First-principles data

When disilver dichromate (Ag₂Cr₂O₇) [P-1] is calculated with hybrid DFT (HSE06), the computed E_g (direct) is 2.49 eV and the computed E_g (with SOC) is 2.42 eV. We ran r²SCAN+rVV10 on Cs₂CuHgCl₆ [I4/mmm] and found that its magnitude of the spin contribution to the copper magnetic moment in the presence of SOC is 0.53 μB.